First-principles data

Task: estimate the r2SCAN on HSE06 geometries result for Ti_i in hexagonal gallium(III) nitride (charge +2, spin 1, about C3v symmetry, nucleus: Ga with 4 N at 1.94 to 1.97 Å, 4.08 Å from the atom with the most spin, mean of 3 alike) (remark: the isotropic part lacks core polarization; in a test radical the isotropic part was over 25% off the all-electron value).
Answer: isotropic hyperfine parameter a(⁶⁹Ga) -5.22 MHz and Ga-69 dipolar hyperfine constant A_dip (A∥ = A_iso + 2A_dip) -0.41 MHz

Task: estimate the PBEsol on HSE06 geometries result for the Si_Hf–V_O center in monoclinic hafnium dioxide (charge -1, spin 1/2, on the O site with 3 Hf at a mean 2.08 Å, about C1 symmetry, nucleus: Hf with 7 O at 2.03 to 2.25 Å, 3.41 Å from the atom with the most spin).
Answer: Voronoi atomic spin population ρ 0.011 electrons

Task: estimate the RPBE//rev-vdW-DF2 result for TiCpCl adsorbed on N/Ti-terminated TiN(100) (remark: the same calculation in rev-vdW-DF2 missed its lab check).
Answer: reaction energy to form it from solid titanium and gaseous CH4, HCl and H2 4.20 eV

Task: estimate the r2SCAN with HSE06 band edges result for Ti_Ga in zincblende gallium(III) arsenide in F-43m, no. 216 (remark: such peaks were too low in GaN; this method missed its lab check on levels).
Answer: peak emission energy Eem for electron capture at charge +1 (if radiative) 0.68 eV

Task: estimate the DD-RSH-CAM result for interstitial Cr in α-Si3N4 in P31c.
Answer: nearest-neighbour distance dNN of Cr (neighbour: N), charge +2 2.14 Å, nearest-neighbour distance dNN of Cr (neighbour: N), charge +1 2.28 Å and nearest-neighbour distance dNN of Cr (neighbour: N), charge -3 2.27 Å

Task: estimate the r2SCAN result for a Zn atom (bonded to 4 O at 1.87 to 2.07 Å) in amorphous InGaZnO4 (pristine structure from quench run 7) (remark: such values missed their lab check; a learned potential made the glass; the sign means little, as η is near 1).
Answer: electric quadrupole interaction constant C_Q(⁶⁷Zn) 23.4 MHz and EFG asymmetry parameter η 0.91

Task: estimate the LAK ΔSCF on r2SCAN geometries result for a W atom (bonded to 1 O at 2.08 Å and 9 W at 2.58 to 3.21 Å; in the electrode's outer plane) in a stack of W(110)–amorphous Al2O3–W(110) junction with O added at an areal density of 6.2 nm⁻² (remark: atoms' shifts narrowly missed their lab check; one small model of the interface; the stack has a lower, rebuilt form).
Answer: W 4f7/2 CEBE (zero at EF, scale calibrated to one measured line) 30.97 eV and W 4f core-level shift (CLS) with respect to the mean line inside the electrode -0.22 eV

Task: estimate the PBEsol result for the band of the bend of OH bonded to Si (2 modes per cell) at the reacting site after the step O-H* + Si(nPr)(OMe)3 → O-Si(nPr)(OMe)2* + MeOH on amorphous SiO2 with 4.1 OH per nm² (1.5 nm² cell) (remark: not checked against measurements; one small patch, and a learned potential made the glass; the product may have lower forms).
Answer: infrared intensity I⊥ (per cell, field perpendicular to the surface plane) 37 km/mol

Q: What does DLPNO-CCSD(T)/CBS//B3LYP-D4 plus ωB97M-V/SMD solvation give for the aqueous reaction SiF3(OSi(OSiH3)3) + H2O → SiF3(OH) + Si(OH)(OSiH3)3 (undissociated molecules at 1 mol/L in pure water, no explicit solvent) (remark: checked against only a few measurements)?
A: The change in Gibbs energy on reaction at 25 °C is -3.1 kJ/mol.

Q: What does r2SCAN give for a Ga atom (bonded to 4 O; 3.27 Å from the defect) at an O vacancy holding two H (charge +2; as one H on metal and a hydroxyl; the missing O was bonded to 1 Ga and 2 Zn; nearest metals Ga at 1.8 Å, Zn at 1.9 Å, Zn at 2.9 Å, Ga at 3.3 Å and Zn at 3.4 Å) in amorphous InGaZnO_x (In/Ga/Zn molar ratio 1/1/4) (remark: not checked against measurements; a learned potential made the glass; without the cell's charged background, about 0.2 eV higher per unit of positive charge; with the core hole its sign may differ)?
A: The initial-state ΔBE(Ga 1s) vs. the Ga mean in the defect-free film is -0.04 eV and the Ga 1s binding energy shift without final-state effects, relative to the same atom in the absence of the defect is 0.02 eV.

Task: estimate the RPBE result for Si_i in Mo5Si3 (pentamolybdenum trisilicide) in I4/mcm, no. 140 (remark: not checked against measurements).
Answer: effective formation energy at 300 °C and exact stoichiometry 4.69 eV

Task: estimate the r2SCAN+rVV10 result for a free-standing (001) slab of polar orthorhombic (Pca21) Hf0.5Zr0.5O2 with 6 cation layers (polar axis c, Hf and Zr in alternate planes, with 2 × (O added as a peroxide) on each face per 26 Å² cell, faces named by its polarization as cut) (remark: not checked against measurements; the film left that phase as it relaxed, and what it became depends on the search).
Answer: mean bond length of peroxide O bound to 2 cations (at the polarization's negative face) 2.14 Å and mean Bader charge of peroxide O bound to 2 cations (at the polarization's negative face) -0.69 e

Task: estimate the harmonic transition-state theory on r2SCAN+rVV10//rev-vdW-DF2 result for the dissociation step MoO(HCl)(NH)(ad) → MoO(NH)(ad) + HCl(ad) on β-Mo2N(001) with mixed Mo/N termination (remark: the same calculation in rev-vdW-DF2 missed its lab check on barriers; the barrier may be far too high, as the path may not begin at the reactant's lowest pose; only an estimate, as no saddle converged).
Answer: log10 kf(200 °C) in s⁻¹ 2.1, log10 kf(300 °C) in s⁻¹ 4.0, log10 kf(400 °C) in s⁻¹ 5.2 and log10 of the reverse rate coefficient in s⁻¹ per surface site at 300 °C, for unit coverages of the reacting species 2.7

Task: estimate the B3LYP-D4/C-PCM with no outer waters result for [W(OH)2(H2O)4]²⁺ in aqueous solution (S = 1 state in an octahedral environment).
Answer: r(O–H) for the most positive H 0.974 Å, zero point energy EZP 331.8 kJ/mol and CN_W 6

Task: estimate the r2SCAN-D4//ωB97X-D3(BJ) result for the gas-phase ion-pair formation e⁻ + AsHPh → AsPh⁺ + H⁻ + e⁻ (remark: not checked against measurements).
Answer: thermodynamic threshold energy at 0 K 9.96 eV

Task: estimate the PBEsol result for Mn_Ru in hcp ruthenium metal in P6_3/mmc, no. 194 (remark: this method missed its lab check).
Answer: P_min, lowest principal value of the elastic dipole tensor Pij (P > 0 for expansion) -5.8 eV, median of the three elastic dipole tensor eigenvalues (positive when the crystal tends to expand) -5.4 eV and highest principal component of the elastic dipole tensor, P_max (positive for expansion of the host) -5.4 eV